We ran r2SCAN+rVV10 on the RbLiBr2(001) surface (space group Immm) (7.7 Å slab) and found that its VBM depth below vacuum is 6.42 eV.
When MgZnLa2Sn2 (space group Immm) is calculated with LDA, the cell volume per atom is 25.9 A^3/atom.
We ran MS-PBEl on Li substituting for Na (site 4 of 4) in Na4MgGe2Se6 (space group C2) (1 in 8) (remark: doubtful: it includes the strain energy of another functional's geometry) and found that its substitution energy E_sub is 0.13 eV.
When LaScPd6 (space group P4/mmm) is calculated with PBEsol, the average DOS within approximately ±0.4 eV of the Fermi level is 0.543 states/eV per atom.
We ran HSE06 on YSc5Ni2Zn4 (space group C2/m) and found that its average DOS within approximately ±0.4 eV of the Fermi level is 0.520 states/eV per atom and its energy of mixing ΔE_mix (reference states: Sc3NiZn2 and Y3NiZn2, both in space group Cmmm) is 10.38 meV atom⁻¹.
When the RbPtO6I(11-20) surface (space group P312) (7.8 Å slab) is calculated with PBEsol, the surface energy is 0.97 J/m2.
We ran PBEsol on Tl5AgO2S (space group P4/mmm) and found that its cell volume per atom is 27.0 A^3/atom.
We ran r²SCAN on La3RhO7 (space group Cmcm) (remark: doubtful: so small a gap may close between the k-points) and found that its calculated band gap is 0.05 eV.
When Y8Cu5AuZn2 (space group I4/mmm) is calculated with BEEF-vdW, the average DOS within approximately ±0.4 eV of the Fermi level is 0.786 states/eV per atom.
We ran SCAN+rVV10 on the 4H-silver(11-20) surface (space group P63/mmc) (7.2 Å slab) and found that its calculated band gap is 0.00 eV. When bulk Ag (Fm-3m) is measured, the band gap is 0 eV (a metal, no gap).
We ran r2SCAN+rVV10 on K2MnH6 (space group Fm-3m) and found that its effective mass of electrons is 2.21 m_0.
When ZrMoSi (space group Fmmm) is calculated with AM05, the average DOS within approximately ±0.4 eV of the Fermi level is 0.596 states/eV per atom.
When spinel magnesium orthogermanate is calculated with MACE-MPA-0 (machine-learned potential), the polycrystalline P-wave velocity is 8.187 km s⁻¹, the polycrystalline transverse sound velocity is 4.745 km s⁻¹ and the θD from the mean sound velocity is 716.0 K. As measured, it has a longitudinal speed of sound of 8.54 km/s (spinel, polycrystal) and a transverse speed of sound of 4.9 km/s (spinel, polycrystal).
We ran r²SCAN on AgSn (space group I4/m) and found that its calculated band gap is 0.00 eV.
We ran SevenNet-l3i5+D3(BJ) (machine-learned potential) on a neutral Au-on-Rh antisite defect (Au_Rh) in AuRhO2 (space group P63/mmc) (32-atom supercell, elemental reference states) and found that its E_form is 2.46 eV.
We ran PBEsol on a neutral S-on-P antisite in a sheet of CaPS3 (40-atom cell) (remark: doubtful) and found that its VBM depth below vacuum is 5.23 eV.
When a sheet of Al6Te5Se is calculated with PBEsol (remark: doubtful), the VBM depth below vacuum is 4.99 eV.
When RhSnTe (space group P21/c) is calculated with r²SCAN, the smallest interatomic separation is 2.608 Å.
When the CsCrSe2(11-20) surface (space group R-3m) (5.8 Å slab) is calculated with r2SCAN+rVV10, the net spin moment is 0.75 μB/atom.
When Al substituting for Ni in MnFe2Ni (space group P4mm) (1 in 9) is calculated with PBEsol (remark: doubtful: the cells may be in different spin or electronic states, so their differences needn't come from the stated change), the lattice constant a is 2.440 Å, the length of lattice vector c is 7.118 Å, the average distance from the dopant site to its 12 nearest neighbors is 2.512 Å and the relative change in volume per atom is 1.978 %.
When AgCu8Se6 (space group R-3) is calculated with HSE06, the average DOS within approximately ±0.4 eV of the Fermi level is 0.408 states/eV per atom.
We ran r²SCAN on a neutral Si vacancy (site 7 of 7) in Si7C5 (space group Pm) (24-atom cell) and found that its mean radial shift ⟨Δr⟩ of the defect's first neighbours (negative if inward) is -0.159 Å and its largest displacement magnitude among host-lattice atoms is 0.629 Å.
When a neutral Se vacancy (site 3 of 6) in SnGeSe2 (space group P3m1) (36-atom cell) is calculated with PBE0, the calculated max. energy gap near EF is 1.035 eV and the calculated energy gap between occupied and unoccupied states is 1.035 eV.
We ran LDA on the Ga5As4Sb(100) surface (space group I-4) (18.2 Å slab) and found that its VBM depth below vacuum is 4.67 eV.